DFT results

Neutral Al_In in ordered In0.2Al0.8P (space group I-4m2) (relative to the pure elements, supercell of 50 atoms) was studied in DFT-PBEsol, where its formation energy equals -0.83 eV.
CaYAsS (space group R3m) was studied in PET-MAD-S 1.6 (machine-learned potential), where its B0 equals 60 GPa.
Br_I (5-fold site) in Cs3LaI6 (space group P4_2/m) (1 out of 24) was studied in HISS, where its theoretical largest Eg near the Fermi energy equals 4.695 eV and its theoretical energy gap between occupied and unoccupied states equals 4.695 eV.
The (11-20) surface of MgPb2SSe2 (space group P3m1) (film 8.2 angstroms in thickness) was studied in DFT-r2SCAN, where its theoretical energy gap equals 1.96 eV.
IrRh3Cu3 (space group P6_3/m) was studied in r²SCAN+D3(BJ)-ATM, where its DOS within ~0.4 eV of EF equals 0.979 states/eV per atom.
Cu3ScAl2SiSe8 (space group P-4) was studied in AM05 (remark: doubtful: it includes the strain energy of another functional's geometry), where its mixing energy relative to Cu3Sc3SiSe8 and Cu3Al3SiSe8 in the P-4 structure equals 5.184 meV/atom.
Zn_Mg (site 2 of 3) in Ba2Mg4InGa3 (space group P-4m2) (1 out of 16) was studied in PET-OMAD-S (machine-learned potential), where its ΔE_sub equals 0.02 eV.
A (110) surface slab of Sc2ZrZn (approximately 9 Å thick, indexed in the unit cell of the ordered structure) was studied in DFT-r2SCAN, where its vacuum work function equals 3.47 eV.
Within r²SCANh, YAgOSe (space group R-3m) is found to have a theoretical largest Eg near the Fermi energy of 1.638 eV and a theoretical energy gap between occupied and unoccupied states of 1.638 eV.
Zr3Co2Ga4 (space group C2/m) was studied in BEEF-vdW (remark: doubtful: it includes the strain energy of another functional's geometry), where its enthalpy of formation equals -0.48 eV/atom.
Within AM05, Pd5InSb (space group P4/mmm) is found to have a DOS within ~0.4 eV of EF of 0.234 states/eV per atom.
Within GFN1-xTB (tight binding), P substituting for Ge (site 5 of 6) in Ge6C (space group C2/m) (1 in 24) is found to have a DOS within ~0.4 eV of EF of 0.185 states/eV per atom.
Within vdW-DF-C09, CaAu2Zn5 (space group Immm) is found to have a DOS within ~0.2 eV of EF of 0.375 states/eV per atom.
ordered Cd0.5Zn0.5S (space group Cm) was studied in r²SCAN+rVV10, where its theoretical largest Eg near the Fermi energy equals 1.879 eV and its theoretical energy gap between occupied and unoccupied states equals 1.879 eV.
The (10-10) surface of Be2Ru (space group P6_3/mmc) (film 7.5 angstroms in thickness) was studied in PET-OMat-S (machine-learned potential), where its surface energy γ equals 2.83 J m-2.
Fe13Ge3 (space group Pm-3m) was studied in DFT-r2SCAN, where its DOS within ~0.4 eV of EF equals 0.643 states/eV per atom, its spin polarization ratio near the Fermi energy equals -43.54 % and its largest atomic spin magnetic moment equals 2.873 Bohr magnetons.